Simulation summary

When tetragonal Sr₂AgO₄ in I4/mmm, No. 139 (+1.5% axial strain along [100] at fixed cross-section) is calculated with PBE, the energy difference ΔE with respect to the unstrained lattice is 1.790 meV/atom and the tension-positive uniaxial stress is 2.757 GPa.
When cubic Na₃OI in Pm-3m, No. 221 (+2.4% (001) biaxial strain, out-of-plane dimension fixed) is calculated with PBE, the energy difference ΔE with respect to the unstrained lattice is 4.705 meV/atom and the mean in-plane normal stress in the tension-positive convention is 1.466 GPa.
We ran PET-MAD-S 1.6 (machine-learned potential) on trigonal InAl₃N₃As in P3m1, No. 156 ((0001) biaxial strain, ε = +3%) and found that its energy difference ΔE with respect to the unstrained lattice is 17.48 meV/atom and its mean in-plane normal stress in the tension-positive convention is 6.358 GPa.
We ran PET-OMat-S (machine-learned potential) on hexagonal CoFe in P-6m2, No. 187 (strained +6.75% in shear between [0001] and [11-20]) (remark: not the ground state) and found that its energy difference ΔE with respect to the unstrained lattice is 15.71 meV/atom and its shear stress τ is 6.150 GPa.